PBEsol on HSE06 geometries predicts that a Sn dopant on a Ga site neighboring a vacant Ga site in zinc-blende gallium monoarsenide (No. 216) (charge -1, spin 1/2, about C1 symmetry, nucleus: As with 4 Ga at 2.45 to 2.48 Å, 4.09 Å from the atom with the most spin) (remark: probably depends on the cell's size; sensitive to the k-mesh; the isotropic part lacks core polarization; in a test radical the isotropic part was over 25% off the all-electron value) has an isotropic hyperfine coupling to arsenic-75 of 14.1 MHz and a ⁷⁵As dipolar hyperfine coupling A_dip (A∥ = A_iso + 2A_dip) of 15.8 MHz.